First-principles data

gas-phase ligand exchange Ir(Me-amd)(CO)2 + BH3 → IrH(CO)2 + BH2N(C(CH3)(NCH3))(CH3), Me-amd: N,N'-dimethylacetamidinate
functional: PBE0-D3(BJ)//ωB97X-D3(BJ)
remark: not checked against measurements
H(products) − H(reactants) at 298 K: 19.6 kJ mol⁻¹

gas-phase reaction CH3NCCH2 → CH2CN + CH3
functional: CCSD(T)//PBE0-D3(BJ)
298 K enthalpy of reaction: 213.6 kJ mol⁻¹

the gas-phase reaction Si(CH3)3(OCH(CH2N(CH3)2)(CH3)) → CH3N(CH3)CH2C(CH3)O + SiH(CH3)3
functional: PBE0-D3(BJ)
remark: not checked against measurements
298 K enthalpy of reaction: 160.1 kJ mol⁻¹
ΔS_rxn (298 K, 1 bar): 188 J/(mol K)

the gas-phase reaction Ni(CH2CHCH2)Cp → NiCp + CH2CHCH2
functional: ωB97M-V//PBE0-D3(BJ)
remark: not checked against measurements; unsure, as CCSD(T) disagrees
298 K enthalpy of reaction: 279.4 kJ mol⁻¹

the gas-phase reaction Sn(OiPr)4 + HF → SnF(OiPr)3 + iPrOH
functional: ωB97M-V//PBE0-D3(BJ)
remark: not checked against measurements
molar enthalpy of reaction, Δ_rH_m, at 298 K: -24.1 kJ mol⁻¹
reaction Gibbs energy, ΔrG, at T = 298 K and p = 1 bar: -45 kJ mol⁻¹
reaction Gibbs energy, ΔrG, at T = 500 K and p = 1 bar: -60 kJ mol⁻¹
reaction Gibbs energy, ΔrG, at T = 700 K and p = 1 bar: -76 kJ mol⁻¹

the gas-phase reaction ZnH(OiPr) → ZnH(OH) + propene
functional: ωB97M(2)//PBE0-D3(BJ)
remark: not checked against measurements
molar enthalpy of reaction, Δ_rH_m, at 298 K: 57.7 kJ mol⁻¹

gas-phase reaction SeH(NHtBu) → Se + tBuNH2
functional: r2SCAN-D4//PBE0-D3(BJ)
remark: not checked against measurements
molar enthalpy of reaction, Δ_rH_m, at 298 K: 123.6 kJ mol⁻¹

gas-phase reaction Al(tBu)3 + HF → Al(tBu)2F + isobutane
functional: ωB97M-V//PBE0-D3(BJ)
molar enthalpy of reaction, Δ_rH_m, at 298 K: -220.6 kJ mol⁻¹
reaction Gibbs energy, ΔrG, at T = 298 K and p = 1 bar: -235 kJ mol⁻¹
reaction Gibbs energy, ΔrG, at T = 500 K and p = 1 bar: -245 kJ mol⁻¹
reaction Gibbs energy, ΔrG, at T = 700 K and p = 1 bar: -253 kJ mol⁻¹

the gas-phase ligand exchange HfCl4 + AlH(CH3)2 → HfHCl3 + Al(CH3)2Cl
functional: CCSD(T)//ωB97X-D3(BJ)
remark: not checked against measurements
H(products) − H(reactants) at 298 K: 27.4 kJ mol⁻¹

gas-phase reaction Mg(NEtMe)2 → Mg(NHMe)(NEtMe) + C2H4
functional: PBE0-D3(BJ)
remark: not checked against measurements
molar enthalpy of reaction, Δ_rH_m, at 298 K: 101.9 kJ mol⁻¹
ΔS_rxn at 298 K and 1 bar: 181 J/(mol K)

gas-phase oxidative addition Mo(CH2CHCH2)Cp(CO) + Si2H6 → Mo(CH2CHCH2)(SiH3)2Cp(CO)
functional: PW6B95-D3(BJ)//ωB97X-D3(BJ)
remark: the same calculation in ωB97M-V missed its lab check on transition metals' reaction enthalpies
H(products) − H(reactants) at 298 K: -161.6 kJ mol⁻¹

homogeneous gas reaction in which CrO₂Cl₂ and BH₃ swap ligands to yield CrH(O)₂Cl and BH₂Cl
functional: CCSD(T)//ωB97X-D3(BJ)
remark: not checked against measurements; a species has a lower, rearranged form
H(products) − H(reactants) at 298 K: -14.8 kJ mol⁻¹

gas-phase reaction Ir(acac)(cod) → Ir(CH3)(cod) + CH3C(O)CHCO, acac: acetylacetonate, cod: 1,5-cyclooctadiene
functional: PBE0-D3(BJ)
remark: not checked against measurements
298 K enthalpy of reaction: 316.5 kJ mol⁻¹
ΔS_rxn (298 K, 1 bar): 226 J/(mol K)

RhCl(CO) + N₂H₄ → Rh(NH₂)₂Cl(CO) (gas phase, oxidative addition)
functional: ωB97M-V//ωB97X-D3(BJ)
remark: this method missed its lab check on transition metals' reaction enthalpies
H(products) − H(reactants) at 298 K: -149.5 kJ mol⁻¹
ΔGr at 1 bar and 100 °C: -86.2 kJ mol⁻¹
ΔGr at 1 bar and 200 °C: -69.7 kJ mol⁻¹
ΔGr at 1 bar and 300 °C: -53.4 kJ mol⁻¹
ΔGr at 1 bar and 400 °C: -37.5 kJ mol⁻¹

gas-phase reaction cyclo[CH2CH2CH2CH2CH2CH2CH2CH2] → cyclo[CH2CH2CH2CH2CH2CH2CHCH] + H2
functional: PBE0-D3(BJ)
remark: not checked against measurements
298 K enthalpy of reaction: 130.4 kJ mol⁻¹
ΔS_rxn (298 K, 1 bar): 133 J/(mol K)

gas-phase reaction ScMe3 + NH3 → ScMe2(NH2) + CH4
functional: PBE0-D3(BJ)
remark: not checked against measurements
molar enthalpy of reaction, Δ_rH_m, at 298 K: -125.0 kJ mol⁻¹
ΔS_rxn at 298 K and 1 bar: -30 J/(mol K)

gas-phase reaction Zn(N(CH3)2)(C2H5) → ZnH(N(CH3)2) + C2H4
functional: rev-vdW-DF2//PBE0-D3(BJ)
remark: not checked against measurements
298 K enthalpy of reaction: 96.4 kJ mol⁻¹

gas-phase reaction SnMe(NMe2)3 + NH3 → SnMe(NH2)(NMe2)2 + HNMe2
functional: PBE0-D3(BJ)
remark: not checked against measurements
molar enthalpy of reaction, Δ_rH_m, at 298 K: 1.3 kJ mol⁻¹
ΔS_rxn at 298 K and 1 bar: 33 J/(mol K)

gas-phase reaction AlHBr2 → AlBr + HBr
functional: CCSD(T)//PBE0-D3(BJ)
remark: the same calculation in ωB97M-V missed its lab check
298 K enthalpy of reaction: 210.1 kJ mol⁻¹

gas-phase reaction Hf(N(CH3)2)3Cp → Hf(N(CH3)2)2Cp + N(CH3)2
functional: rev-vdW-DF2//PBE0-D3(BJ)
remark: not checked against measurements
298 K enthalpy of reaction: 360.4 kJ mol⁻¹

gas-phase reaction POF3 → PF3 + O
functional: CCSD(T)//PBE0-D3(BJ)
remark: not checked against measurements
298 K enthalpy of reaction: 541.5 kJ mol⁻¹

the gas-phase reaction AlH(CH3)F → Al(CH3) + HF
functional: ωB97M-V//PBE0-D3(BJ)
remark: not checked against measurements
298 K enthalpy of reaction: 292.2 kJ mol⁻¹

gas-phase reaction SiH3(OtBu) → SiH2 + tBuOH
functional: r2SCAN-D4//PBE0-D3(BJ)
remark: not checked against measurements
molar enthalpy of reaction, Δ_rH_m, at 298 K: 328.0 kJ mol⁻¹

the gas-phase reaction CH3CH2OH + cyclo[CH2SiH2CH2SiH2] → CH3CH2OSiH2CH2SiH2CH3, second reactant: a molecular model of a carbosilane ring of two Si; surface modeled: a low-k organosilicate
functional: ωB97M-V//ωB97X-D3(BJ)
remark: not checked against measurements
H(products) − H(reactants) at 298 K: -180.6 kJ mol⁻¹
ΔGr at 1 bar and 100 °C: -128.2 kJ mol⁻¹
ΔGr at 1 bar and 200 °C: -112.7 kJ mol⁻¹
ΔGr at 1 bar and 300 °C: -97.1 kJ mol⁻¹
ΔGr at 1 bar and 400 °C: -81.5 kJ mol⁻¹

reaction of TiCl₄ with Si₂H₆ to form Ti(SiH₃)Cl₃ and SiH₃Cl in the gas phase
functional: ωB97M-V//ωB97X-D3(BJ)
remark: not checked against measurements
H(products) − H(reactants) at 298 K: 53.6 kJ mol⁻¹
ΔGr at 1 bar and 100 °C: 47.2 kJ mol⁻¹
ΔGr at 1 bar and 200 °C: 46.2 kJ mol⁻¹
ΔGr at 1 bar and 300 °C: 45.3 kJ mol⁻¹
ΔGr at 1 bar and 400 °C: 44.5 kJ mol⁻¹

gas-phase reaction Al(C2H5)2(CH3) → Al(C2H5)(CH3) + C2H5
functional: ωB97M-V//PBE0-D3(BJ) in PySCF
remark: not checked against measurements
298 K enthalpy of reaction: 329.5 kJ mol⁻¹

gas-phase reaction BMe3 + NH3 → BMe2(NH2) + CH4
functional: r2SCAN-D4//PBE0-D3(BJ)
remark: not checked against measurements
molar enthalpy of reaction, Δ_rH_m, at 298 K: -127.5 kJ mol⁻¹

gas-phase reaction CH3CH(CH3)CH3 → CH3CHCH3 + CH3
functional: RPBE//PBE0-D3(BJ)
298 K enthalpy of reaction: 317.9 kJ mol⁻¹

gas-phase reaction Li(NEt2) → Li(NHEt) + C2H4
functional: ωB97M-V//PBE0-D3(BJ)
remark: not checked against measurements
molar enthalpy of reaction, Δ_rH_m, at 298 K: 84.4 kJ mol⁻¹
reaction Gibbs energy, ΔrG, at T = 298 K and p = 1 bar: 35 kJ mol⁻¹
reaction Gibbs energy, ΔrG, at T = 500 K and p = 1 bar: 1 kJ mol⁻¹
reaction Gibbs energy, ΔrG, at T = 700 K and p = 1 bar: -33 kJ mol⁻¹

homogeneous gas reaction WBr₅ + SiH₂ → W(SiH₂Br)Br₄ (bond insertion)
functional: PBE0-D3(BJ)//ωB97X-D3(BJ)
remark: the same calculation in ωB97M-V missed its lab check on transition metals' reaction enthalpies; strong spin-orbit coupling is left out; the bond is only partly broken in the product
H(products) − H(reactants) at 298 K: -275.5 kJ mol⁻¹

gas-phase ligand exchange CoCp(CO)2 + AlH3 → CoH(CO)2 + AlH2Cp
functional: r2SCAN-D4//ωB97X-D3(BJ)
remark: not checked against measurements
H(products) − H(reactants) at 298 K: 165.2 kJ mol⁻¹

reaction of MoOCl₄ with Si₂H₆ to form MoO(SiH₃)Cl₃ and SiH₃Cl in the gas phase
functional: CCSD(T)//ωB97X-D3(BJ)
remark: not checked against measurements
H(products) − H(reactants) at 298 K: -66.6 kJ mol⁻¹